Simulation summary

* Cd1 Cl6 Cs3 K1 (R-3c, no. 167): r2SCAN + SOC VB spin splitting 0.00 meV, valence-band spin-splitting constant 0.00 eV Å, CB spin splitting 0.00 meV, conduction-band spin-splitting coefficient α 0.00 eV Å
* La3Rh2Ge4 (C2/m): DFT-r2SCAN optical absorption per unit volume of a small spherical particle in water between 400 and 700 nm 16 μm²/μm³, optical absorption per unit volume of a small spherical particle in water between 700 and 1350 nm 6.3 μm²/μm³
* Au1 Cu2 Y2 (C2/m, no. 12): DFT-r2SCAN N(EF) including spin-orbit coupling 0.63 per eV per atom
* Cl3 Cu1 F1 Rb2 (Amm2, no. 38): DFT-HSE06 computed direct band gap 3.36 eV